A neutral vacancy on the B sublattice (site 2 of 2) in Cd5B3O9F (Cm, #8) (36-atom supercell, referenced to the pure elements) was studied in LDA (remark: doubtful: it includes the strain energy of another functional's geometry), where its formation enthalpy equals 8.24 eV. SrZrPI (R3m, #160) was studied in r2SCAN (remark: doubtful: the average over energy may be far from the value at the Fermi level itself, and can even change the other way), where its mean density of states in a window of roughly ±0.4 eV centred on E_F equals 0.564 states/eV per atom.